When Zn3Cd2Se5 (I-4m2) ((001)-plane biaxial strain: +1.2%) is calculated with SevenNet-0 (machine-learned potential), the energy relative to the unstrained cell is 1.141 meV/atom and the mean in-plane stress, positive in tension is 0.587 GPa.
We ran OFR2 on blue gold (In2Au) (+5.4% shear deformation between [001] and [110]) (remark: doubtful) and found that its energy relative to the unstrained cell is 3.817 meV/atom.
When Al3GaP2Sb2 (Cm) ((001)-plane biaxial strain: +3%) is calculated with DFT-PBEsol, the energy relative to the unstrained cell is 15.62 meV/atom and the mean in-plane stress, positive in tension is 3.308 GPa.
We ran WC on CuHg2AlSe4 (Cm) (-1% uniaxial strain along [001]) and found that its energy relative to the unstrained cell is 0.299 meV/atom and its uniaxial stress, positive in tension is -0.405 GPa.
We ran r²SCANh on Hg4CdSeTe4 (Imm2) ((001)-plane biaxial strain: -2%) and found that its energy relative to the unstrained cell is 3.561 meV/atom and its mean in-plane stress, positive in tension is -0.844 GPa.
We ran DFT-PBEsol on Ga4B3As7 (R3m) (+1% biaxial strain in the (0001) plane) and found that its energy relative to the unstrained cell is 2.163 meV/atom and its mean in-plane stress, positive in tension is 1.842 GPa.
We ran CHGNet 0.3.0 (machine-learned potential) on D019 GaFe3 ((0001)-plane biaxial strain: -2%) and found that its energy relative to the unstrained cell is 5.739 meV/atom and its mean in-plane stress, positive in tension is -3.942 GPa.
We ran MEAM (force field) on A15 PdV3 (+1.2% shear deformation between [110] and [001]) and found that its energy relative to the unstrained cell is 0.414 meV/atom and its shear stress is 0.770 GPa.
When Mg2Zr2Mn (I4/mmm) (-2% uniaxial strain along [110]) is calculated with CHGNet 0.3.0 (machine-learned potential), the energy relative to the unstrained cell is 1.058 meV/atom and the uniaxial stress, positive in tension is -0.669 GPa.
When Cd2K2STeSe (Cm) ((001)-plane biaxial strain: -1.5%) is calculated with DFT (r2SCAN), the energy relative to the unstrained cell is 1.860 meV/atom and the mean in-plane stress, positive in tension is -0.552 GPa.
When VCu2NaS4 (P-42m) (ε_[110] = -1.2%, uniaxial) is calculated with SevenNet-l3i5 (machine-learned potential), the energy relative to the unstrained cell is 0.403 meV/atom and the uniaxial stress, positive in tension is -0.435 GPa.
We ran MACE-MPA-0 (machine-learned potential) on CaZn3In (I4mm) (+1% biaxial strain in the (100) plane) and found that its energy relative to the unstrained cell is 1.018 meV/atom and its mean in-plane stress, positive in tension is 0.752 GPa.
When Cu6SrF8 (R-3) (biaxially strained by +2.25% in the (0001) plane, cell otherwise fixed) is calculated with DFT (r2SCAN), the energy relative to the unstrained cell is 5.046 meV/atom and the mean in-plane stress, positive in tension is 3.302 GPa.
We ran hybrid DFT (HSE06) on Sn3Ge12Si (R3m) ((0001)-plane biaxial strain: -1.6%) (remark: doubtful) and found that its energy relative to the unstrained cell is 6.606 meV/atom.
We ran CHGNet 0.3.0 (machine-learned potential) on HgCuAgGeSe4 (Ama2) (ε_[100] = -2.4%, uniaxial) and found that its energy relative to the unstrained cell is 0.390 meV/atom and its uniaxial stress, positive in tension is -0.176 GPa.
We ran MACE-MPA-0 (machine-learned potential) on GaCu2AgTe4 (I-42m) ((001)-plane biaxial strain: -1%) and found that its energy relative to the unstrained cell is 0.749 meV/atom and its mean in-plane stress, positive in tension is -0.415 GPa.